crystal, system, functional, remark, result
OH-terminated α-quartz SiO2(0001) with 9.7 geminal OH groups per nm², "ordered monolayer of the silanetriol C12H12O3Si (O-H* + R-Si(OH)3 → O-Si(OH)2R* + H2O, R = biphenyl-4-yl)", rev-vdW-DF2, "not checked against measurements; the silanes aren't cross-linked; a small difference, which magnifies errors; at one density or more, includes a rearrangement of the surface", differential reaction energy per molecule from 3.25 to 4.87 molecules/nm² (negative = favorable) -0.4 eV
unmodified copper (111), "ordered monolayer of the thiol C6H5F9S (R-SH → RS* + ½ H2, R = 1H,1H,2H,2H-perfluorohexyl)", optB88-vdW on rev-vdW-DF2 geometries, "not checked against measurements; without the metal adatoms that real thiolates bind; a small difference, which magnifies errors", differential reaction energy per molecule from 2.60 to 3.04 molecules/nm² (negative = favorable) -3.0 eV; differential reaction energy per molecule from 3.04 to 3.64 molecules/nm² (negative = favorable) -1.6 eV
bare α-Al2O3(0001), "ordered monolayer of the carboxylic acid C12H22O2 (R-COOH → RCOO* + H*, R = undec-10-enyl, H* on a surface anion)", BEEF-vdW on rev-vdW-DF2 geometries, "not checked against measurements; a small difference, which magnifies errors", differential reaction energy per molecule from 2.56 to 3.41 molecules/nm² (negative = favorable) -3.0 eV; differential reaction energy per molecule from 3.41 to 5.11 molecules/nm² (negative = favorable) -1.8 eV
bare Pt(111), "ordered monolayer of the thiol C6H6S (R-SH → RS* + ½ H2, R = phenyl)", BEEF-vdW on rev-vdW-DF2 geometries, "not checked against measurements; a small difference, which magnifies errors", differential reaction energy per molecule from 3.75 to 4.28 molecules/nm² (negative = favorable) 0.1 eV; differential reaction energy per molecule from 4.28 to 5.00 molecules/nm² (negative = favorable) 0.2 eV
bare W(110) slab, "inhibitor layer of butanal (bound by butanal → C4H7O* + ½ H2), 1.48 nm² supercell", r2SCAN+rVV10, this method missed its lab check on layers' densities and losses, "ΔE_rxn per added molecule, 0 → 0.7 nm⁻² -2.31 eV; ΔE_rxn per added molecule, 0.7 → 1.3 nm⁻² -2.36 eV; ΔE_rxn per added molecule, 1.3 → 2 nm⁻² -2.42 eV; ΔE_rxn per added molecule, 2 → 2.7 nm⁻² -2.13 eV; ΔE_rxn per added molecule, 2.7 → 3.4 nm⁻² -1.64 eV; ΔE_rxn per added molecule, 3.4 → 4 nm⁻² -1.79 eV"
unmodified gold (111), "ordered monolayer of the thiol C2H6S (R-SH → RS* + ½ H2, R = ethyl)", r2SCAN+rVV10 on rev-vdW-DF2 geometries, "not checked against measurements; without the metal adatoms that real thiolates bind; without the herringbone reconstruction; a small difference, which magnifies errors", differential reaction energy per molecule from 3.92 to 4.58 molecules/nm² (negative = favorable) -0.8 eV; differential reaction energy per molecule from 4.58 to 5.49 molecules/nm² (negative = favorable) 0.1 eV
unmodified cobalt (0001), "ordered monolayer of the phosphonic acid C6H7O3P (R-PO(OH)2 → RPO3* + H2, R = phenyl)", r2SCAN+rVV10 on rev-vdW-DF2 geometries, "not checked against measurements; a small difference, which magnifies errors", differential reaction energy per molecule from 3.17 to 3.81 molecules/nm² (negative = favorable) -1.5 eV; differential reaction energy per molecule from 3.81 to 4.76 molecules/nm² (negative = favorable) -5.0 eV
bare Ru(0001) slab, "inhibitor layer of FC6H4NH2 (bound by FC6H4NH2 → C6H5NF* + ½ H2), 1.57 nm² supercell", RPBE//r2SCAN+rVV10, r2SCAN+rVV10 missed its lab check on layers' densities and losses, "ΔE_rxn per added molecule, 0 → 0.6 nm⁻² -0.25 eV; ΔE_rxn per added molecule, 0.6 → 1.3 nm⁻² -0.06 eV; ΔE_rxn per added molecule, 1.3 → 1.9 nm⁻² 0.17 eV; ΔE_rxn per added molecule, 1.9 → 2.5 nm⁻² 0.63 eV; ΔE_rxn per added molecule, 2.5 → 3.2 nm⁻² 1.61 eV"
amorphous HfO2 with 6.7×10¹⁴ OH/cm², "inhibitor layer of 2,2,6,6-tetramethyl-3,5-heptanedione (enol) (bound by Hthd + OH* → C11H19O2* + H2O), 1.19 nm² supercell", rev-vdW-DF2//r2SCAN+rVV10, r2SCAN+rVV10 missed its lab check on layers' densities and losses; one patch of a glass that a learned potential made, "ΔE_rxn per added molecule, 0 → 0.8 nm⁻² -0.72 eV; ΔE_rxn per added molecule, 0.8 → 1.7 nm⁻² -0.57 eV; ΔE_rxn per added molecule, 1.7 → 2.5 nm⁻² 2.17 eV"
bare (111) surface of Cu2O, "ordered monolayer of the thiol C10H5F17S (R-SH → RS* + H*, R = 1H,1H,2H,2H-perfluorodecyl, H* on a surface anion)", rev-vdW-DF2, "not checked against measurements; a non-stoichiometric surface may be more stable; a small difference, which magnifies errors; at one density or more, includes a rearrangement of the surface", differential reaction energy per molecule from 1.61 to 2.15 molecules/nm² (negative = favorable) -2.9 eV; differential reaction energy per molecule from 2.15 to 3.23 molecules/nm² (negative = favorable) -1.9 eV
unmodified tantalum (110), "ordered monolayer of the carboxylic acid C5H10O2 (R-COOH → RCOO* + ½ H2, R = butyl)", BEEF-vdW on rev-vdW-DF2 geometries, "not checked against measurements; a small difference, which magnifies errors; at one density or more, a carboxylate has bent over, and binds through its carbon too", differential reaction energy per molecule from 3.72 to 4.35 molecules/nm² (negative = favorable) -4.4 eV; differential reaction energy per molecule from 4.35 to 5.21 molecules/nm² (negative = favorable) -0.1 eV
bare (100) surface of TiN, "ordered monolayer of the phosphonic acid C18H39O3P (R-PO(OH)2 → RPO3* + H2, R = octadecyl)", rev-vdW-DF2, "not checked against measurements; a small difference, which magnifies errors; at one density or more, includes a rearrangement of the surface", differential reaction energy per molecule from 3.74 to 4.48 molecules/nm² (negative = favorable) -3.3 eV
amorphous Si3N4 with surface densities of 4.3 NH2 and 4.3 NH per nm², "inhibitor layer of trimethoxy(phenyl)silane (bound by SiPh(OMe)3 + H* → SiC8H11O2* + CH4O), 1.16 nm² supercell", rev-vdW-DF2//r2SCAN+rVV10, r2SCAN+rVV10 missed its lab check on layers' densities and losses; one patch of a glass that a learned potential made; the slab has a lower form; this layer may not form, "ΔE_rxn per added molecule, 0 → 0.9 nm⁻² -0.42 eV; ΔE_rxn per added molecule, 0.9 → 1.7 nm⁻² -0.29 eV; ΔE_rxn per added molecule, 1.7 → 2.6 nm⁻² 0.70 eV"
bare monoclinic WO3(001) substrate, "ordered monolayer of the amine C4H11N (R-NH2 → RNH2*, R = butyl)", r2SCAN+rVV10 on rev-vdW-DF2 geometries, "not checked against measurements; a small difference, which magnifies errors", differential reaction energy per molecule from 1.84 to 3.69 molecules/nm² (negative = favorable) -1.9 eV
bare rutile SnO2(110), "ordered monolayer of the phosphonic acid C18H39O3P (R-PO(OH)2 → RPO3H* + H*, R = octadecyl, H* on a surface anion)", optB88-vdW on rev-vdW-DF2 geometries, "not checked against measurements; sensitive to the slab's thickness; a small difference, which magnifies errors; at one density or more, a proton has passed between the heads, so the equation gives their average form; at one density or more, protons moved, so the layer isn't quite the equation's product", differential reaction energy per molecule from 2.33 to 3.11 molecules/nm² (negative = favorable) -4.3 eV
unmodified molybdenum (110), "ordered monolayer of the thiol C2H6S (R-SH → RS* + ½ H2, R = ethyl)", r2SCAN+rVV10 on rev-vdW-DF2 geometries, "not checked against measurements; a small difference, which magnifies errors", differential reaction energy per molecule from 3.58 to 4.09 molecules/nm² (negative = favorable) -2.4 eV; differential reaction energy per molecule from 4.09 to 4.77 molecules/nm² (negative = favorable) -2.7 eV
"hydroxylated (-111) surface of monoclinic ZrO2, with 4.5 bridging OH groups per nm²", "inhibitor layer of 3-hexyne (bound by hexyne + H* → C6H11*), 1.33 nm² supercell", HSE06-D3(BJ)//r2SCAN+rVV10, r2SCAN+rVV10 missed its lab check on layers' densities and losses; sensitive to the site; this layer may not form, "ΔE_rxn per added molecule, 0 → 0.8 nm⁻² -2.11 eV; ΔE_rxn per added molecule, 0.8 → 1.5 nm⁻² -2.20 eV; ΔE_rxn per added molecule, 1.5 → 2.3 nm⁻² -1.92 eV; ΔE_rxn per added molecule, 2.3 → 3 nm⁻² -2.03 eV; ΔE_rxn per added molecule, 3 → 3.8 nm⁻² -1.09 eV"
pristine C54-TiSi2(001), "inhibitor layer of aniline (bound by aniline → C6H6N* + H*), 1.57 nm² supercell", rev-vdW-DF2//r2SCAN+rVV10, r2SCAN+rVV10 missed its lab check on layers' densities and losses; the full layer is bonded otherwise than a lone molecule; the slab has a lower form, "ΔE_rxn per added molecule, 3.8 → 4.5 nm⁻² -0.93 eV"